Calculated properties

Q: What does HSE06 on r²SCAN geometries give for an O atom (neighbours Ga at 1.88 Å (which has 4 O), Ga at 1.96 Å (4 O), In at 2.16 Å (6 O), In at 2.44 Å (4 O); 4.36 Å from the defect) at an O vacancy holding one H (charge 0; as H on metal; the missing O was bonded to 1 Ga and 2 Zn; nearest metals Ga at 1.7 Å, Zn at 2.1 Å, In at 2.6 Å, Zn at 3.0 Å and Zn at 3.4 Å) in glassy InGaZnO4 (remark: not checked against measurements; a learned potential made the glass; this form is never the stable one in HSE06)?
A: The isotropic ¹⁷O hyperfine constant a_iso is -90.0 MHz, the smallest-magnitude principal component of the oxygen-17 hyperfine interaction is -79.0 MHz, the principal ¹⁷O hyperfine coupling constant of intermediate magnitude is -79.0 MHz and the largest-magnitude principal value of the ¹⁷O hyperfine tensor is -111 MHz.